* La2W2O9 [P-1], Eu substituting for La (site 1 of 2), 1 in 4: GGA-PBEsol net spin magnetic moment per cell 6 Bohr magnetons, largest single-site spin moment (m_max) 6.088 Bohr magnetons
* CsAlCl4 (caesium tetrachloroaluminate) [Pnma], Te substituting for Cl (site 1 of 3), 1/32 substitution: LDA net spin magnetic moment per cell 1.004 Bohr magnetons, largest single-site spin moment (m_max) 0.430 Bohr magnetons
* Mg3CdZn4O8 [C2], Ni substituting for Zn (site 1 of 3), 1 in 8: LDA+U net spin magnetic moment per cell 2 Bohr magnetons, largest single-site spin moment (m_max) 1.736 Bohr magnetons
* β-cristobalite silicon(IV) oxide [I-42d], Br substituting for O, 1/16 substitution: r²SCAN net spin magnetic moment per cell 1 Bohr magnetons, largest single-site spin moment (m_max) 0.087 Bohr magnetons
* K3NaCu2As2 [Pm], neutral As vacancy (9-fold site), 32-atom cell: GGA-PBEsol (remark: doubtful) net spin magnetic moment per cell 0.000 Bohr magnetons, largest single-site spin moment (m_max) 0.000 Bohr magnetons
* scheelite lithium yttrium tetrafluoride, neutral Li antisite on the Y site, 24-atom supercell: HSE06 net spin magnetic moment per cell 2 Bohr magnetons, largest single-site spin moment (m_max) 0.544 Bohr magnetons
* epsilon-indium(II) selenide, Cu substituting for Se (site 1 of 2), 1/16 substitution: EV93 (remark: doubtful: the moment doesn't fit the electron count, so bands are partly filled on this k-mesh) net spin magnetic moment per cell 0.783 Bohr magnetons, largest single-site spin moment (m_max) 0.068 Bohr magnetons
* HgMnF6 [R-3], neutral Mn vacancy, 32-atom supercell: r2SCAN+rVV10 net spin magnetic moment per cell 11 Bohr magnetons, largest single-site spin moment (m_max) 2.549 Bohr magnetons